At the DFT (PBE) level, thulium nickel iridium boride (TmNi3IrB4) in Pmn2_1 shows a K$_0$ of 220 GPa.